First-principles data

1. AlMe2Cl adsorbed on α-cristobalite SiO2(101) with 2.4 OSiMe3 and 2.4 OH per nm², coverage 0.61 per nm², intact: RPA@PBEsol//r²SCAN+rVV10 (remark: not checked against measurements; distant slab atoms move, so it may depend on the cell's size; one of several forms of this termination; counts from the monomer, though the vapour can be largely dimers) adsorption energy (negative if bound) -0.90 eV